Calculated properties

1. Ag5F6 (C2/m), (010) surface, 14.6 Å film: PBEsol surface formation energy 0.64 J/m^2
2. Mg3La3AuIn2 (P-62m), (10-10) surface, 13.3 Å film: HSE03 (remark: doubtful: it includes the strain energy of another functional's geometry) surface formation energy 1.05 J/m^2
3. KLiS (#194), (11-20)-oriented surface, 8.3 Å slab: r2SCAN+D3(BJ)-ATM surface formation energy 0.63 J/m^2
4. CaYCuTe<sub>3</sub> (#11), (010)-oriented surface, 8.4 Å slab: PET-OMAD-S+D3(BJ) (machine-learned potential) surface formation energy 1.00 J/m^2
5. Ag2HgSiSe3Te (Cm), (010) surface, 4.2 Å film: vdW-DF2 (remark: doubtful: it includes the strain energy of another functional's geometry) surface formation energy 0.32 J/m^2
6. PdAgF<sub>4</sub> (#14), (001)-oriented surface, 8.4 Å slab: r2SCAN+SOC (remark: doubtful: it includes the strain energy of another functional's geometry) surface formation energy 0.39 J/m^2
7. NaNiO<sub>2</sub> (#59), (010)-oriented surface, 11.3 Å slab: BEEF-vdW (remark: doubtful: it includes the strain energy of another functional's geometry) surface formation energy 0.12 J/m^2
8. YMoN<sub>3</sub> (#11), (010)-oriented surface, 3.6 Å slab: PBEsol surface formation energy 1.09 J/m^2
9. NiAuSn4 (P4/mmm), (101) surface, 14.9 Å film: BEEF-vdW (remark: doubtful: it includes the strain energy of another functional's geometry) surface formation energy 0.39 J/m^2
10. MgCu<sub>2</sub>In (#225), (110)-oriented surface, 11.1 Å slab: LDA (remark: doubtful: it includes the strain energy of another functional's geometry) surface formation energy 1.19 J/m^2
11. AgCu2GaS4 (Pmn21), (110) surface, 9.7 Å film: PBEsol surface formation energy 0.37 J/m^2
12. Li<sub>2</sub>ZnGeO<sub>4</sub> (#31), (010)-oriented surface, 11.0 Å slab: r2SCAN+rVV10 surface formation energy 0.69 J/m^2